DFT results

Calculations on monoclinic ZrV6Mn2 (No. 12) with DFT-r2SCAN yield a volume of 13.5 Å³/atom.

Calculations on a neutral barium vacancy (VBa) in monoclinic Ba2LaNbO6 (No. 14) (40-atom simulation cell) with r²SCAN+rVV10 (remark: doubtful) yield a net spin moment of the cell of 2 μB.

Calculations on iridium on the titanium site (IrTi) in rutile TiO2 (site fraction 1/8) with DFT-HSE06 yield a computed gap between filled and empty levels of 1.277 eV, a net spin moment of the cell of 1 μB and a largest spin moment on one atom of 0.558 μB.

Calculations on nickel on the palladium site (NiPd) (site 1 of 2) in TiAl3-type Pd3In (site fraction 1/24) with DFT-PBEsol yield a density of states within about 0.4 eV of the Fermi level of 0.642 states/eV per atom.

With PET-OMat-S (machine-learned potential), we obtain for a neutral tin vacancy (VSn) (next to 3 Si and 1 Sn) in monoclinic ordered Sn0.1875Ge0.0625Si0.75 (No. 8) (32-atom supercell, elemental reference states) a formation energy of 0.34 eV.

With DFT-PBEsol, we obtain for a neutral native nitrogen interstitial (N_{i}) in monoclinic Mo2N3 (No. 8) (N-rich environment, 30 atoms per supercell) a formation energy of 3.45 eV.

With DFT-r2SCAN, we obtain for cubic TaNi5 (No. 216) a density of states within about 0.4 eV of the Fermi level of 0.848 states/eV per atom.

Calculations on a (110) film of KNa2Sb (about 8 Å thick, with Li for the outermost Na) with HISS+SOC yield a computed smallest direct gap of 0.917 eV.

With TASK, we obtain for monoclinic Cs4In2SeCl9 (No. 8) (far configuration) a net spin moment of the cell of 2 μB and a largest spin moment on one atom of 0.586 μB.

With HISS, we obtain for the (11-20) trigonal MgZn2P2 surface (No. 164) (7.8 Å thick film) an electron affinity of 3.23 eV.

With optB88-vdW, we obtain for the (001) monoclinic LaSbO4 surface (No. 15) (8.2 Å thick film) an ionization potential of 5.82 eV.

With rev-vdW-DF2, we obtain for phosphorus on the selenium site (PSe) (site 4 of 7) in trigonal ordered HfSe1.75Te0.25 (No. 156) (site fraction 1/21) a substitution energy of 1.78 eV.

With BLYP, we obtain for trigonal InGa5Sb6 (No. 156) a computed gap between filled and empty levels of 0.000 eV.

With PET-MAD-S 1.6 (machine-learned potential), we obtain for a neutral strontium vacancy (VSr) (3-fold site) in orthorhombic Sr5Pd2Sn (No. 69) (32-atom supercell, elemental reference states) a formation energy of 1.71 eV.

Calculations on a 2D sheet of Hf3ZrTiSe9Cl (near pair) with DFT-r2SCAN (remark: doubtful) yield a work function of 4.98 eV.

With DFT-PBEsol, we obtain for a neutral selenium vacancy (VSe) (site 2 of 4) in monoclinic RbCrSnSe4 (No. 6) (28-atom simulation cell) a net spin moment of the cell of 10 μB and a largest spin moment on one atom of 2.751 μB.